Formula, Symmetry, System, Functional, Remark, Result, lab value
L12 Pt₃Ti, Pm-3m, "titanium-site lanthanum, substituted fraction x = 1/8", PBEsol, -, DOS within ~0.4 eV of EF 0.524 states/eV per atom, -
Rb2SrSn2Se4, C2/m, "(010) surface, 4.2 Å film", HSE06, -, mean NN distance 2.778 angstrom; slab thickness between the outermost nuclei 3.670 angstrom; smallest interatomic separation 2.553 angstrom, -
NiBa₃O₄, R-3c, "barium-site rubidium, substituted fraction x = 1/12", PBEsol, -, M_tot per cell 9 μB; maximum site-projected spin moment 1.354 μB, -
Z-phase CrNbN, -, "chromium-site indium, substituted fraction x = 1/8", vdW-DF2, doubtful: it includes the strain energy of another functional's geometry, substitution energy 3.01 eV, -
Sn₂Ni₃Sc₂, Cm, -, BEEF-vdW, -, DOS within ~0.4 eV of EF 0.691 states/eV per atom, -
Pd₂TbGe₂(100) slab, I4/mmm, 4.2 Å thick film, PBEsol, -, surface energy 1.32 J/m2, -
Ti2Pd3, Cmcm, "(110) surface, 8.9 Å film", r2SCAN, -, DOS within ~0.2 eV of EF 0.833 states/eV per atom, -
Zr2WVC4, R3m, -, HSE06, -, calculated bandgap 0.00 eV, -
SnCu₂S₃, Cmc2₁, -, r2SCAN, -, formation energy per atom -0.42 eV/atom, "SnCu2S3 (phase not stated): formation enthalpy -242.6 kJ/mol (298 K, EMF)"
Ni₃Ca₂O₈, C2/m, -, HSE06, -, formation energy per atom -1.51 eV/atom, -
CoRhMg₂Sb₂, C2/c, "rhodium-site iridium, substituted fraction x = 1/4", PBEsol, -, cell parameter a 8.462 angstrom; b-axis lattice constant 12.40 angstrom; cell parameter along the c axis 5.956 angstrom; average distance from the impurity site to the 12 nearest atoms 2.806 angstrom; atomic volume change ΔΩ/Ω0 0.073 %, -
CdSr₂O₃, Immm, "neutral interstitial oxygen, supercell size: 30 atoms", PBEsol, -, calculated widest DOS gap near the Fermi level EF 1.946 eV; calculated energy of the lowest unoccupied state relative to the highest occupied state 1.946 eV, -
Hf2AlN MAX phase, P63/mmc, "(11-20) surface, 7.9 Å film", HSE06, -, electron work function 3.23 eV, -
HfPt2Cu, I4/mmm, -, HSE06, -, DOS within ~0.2 eV of EF 0.302 states/eV per atom; average Fermi velocity 7.042 10⁵ m/s, -
R-phase FeBiO₃, -, "bismuth-site potassium, substituted fraction x = 1/8", PBEsol, -, substitution energy -0.66 eV, -
Au₂Nb₃, I4/mmm, "gold-site ruthenium, substituted fraction x = 1/10", rMS-RPBEl, -, DOS within ~0.4 eV of EF 0.698 states/eV per atom, -
Co₂BaB₂, I4/mmm, -, r²SCAN+rVV10, -, cell volume per atom 14.8 Å³/atom, -
Sr₂SiO₄(010) slab, Fddd, 12.7 Å thick film, HSE06, -, calculated Eg^dir 3.837 eV, -
AuK₂Sb, Cmcm, "antimony-site germanium, substituted fraction x = 1/8", HSE06, -, calculated energy of the lowest unoccupied state relative to the highest occupied state 0.758 eV; M_tot per cell 1 μB; maximum site-projected spin moment 0.227 μB, -
ordered Sn₀.₂₅Ge₀.₇₅(010) slab, Imm2, H-terminated 13.7 Å slab, PBEsol, -, DOS within ~0.2 eV of EF 0.029 states/eV per atom; excess energy per unit surface area vs. the bulk and free H₂ molecules 0.301 J/m2, -
AuPt₃(110) slab, Pmmm, 9.1 Å thick film, WC, -, DOS within ~0.2 eV of EF 1.516 states/eV per atom, -
Ru₄VGe₃, I4/mmm, "neutral vanadium on the ruthenium site, 32-atom simulation cell, with respect to the elemental phases", r²SCAN+rVV10, -, energy of formation 0.00 eV, -
HfZnN₂, I-42d, "neutral zinc on the hafnium site, 32-atom simulation cell, with respect to the elemental phases", BLYP, doubtful: it includes the strain energy of another functional's geometry, energy of formation 6.51 eV, -
IrMgP(010) slab, P2₁/c, 10.3 Å thick film, v2-sregTM, -, electron work function 4.46 eV, -